Simulation summary

Task: estimate the r2SCAN+rVV10 result for a superlattice of alternating (111) layers of perovskite BaTiO$_3$ and BaSnO$_3$ (R-3m phase, 2/2 cation-layer periodicity, no external stress) (remark: not checked against measurements; its symmetry isn't settled).
Answer: Δr$_{max}$(O) from the ideal site 0.07 Å

Task: estimate the r2SCAN+rVV10 result for TiO$_2$ in the rutile structure with Ti partially replaced by Y and V (1 and 1, respectively, in 16 formula units) (most stable configuration found, fully relaxed cell, P1 symmetry) (remark: not checked against measurements; the rutile cell can't hold a distortion that may lower it).
Answer: Δr$_{max}$(O) from the ideal site 0.37 Å